Calculated properties

Formula  Symmetry  System  Method  Result
ZrMoO4  I41/amd  -  r²SCAN  harmonic average of the effective mass of holes over crystal directions 2.079 m₀; highest spin moment of any atom 1.445 Bohr magnetons
CaIrPtSi2  P4/nmm  (100) surface, 6.1 Å film  r²SCAN  avg. NN distance rNN 2.518 Å; slab thickness between the outermost nuclei 4.228 Å; minimum atomic pair distance r_min 2.338 Å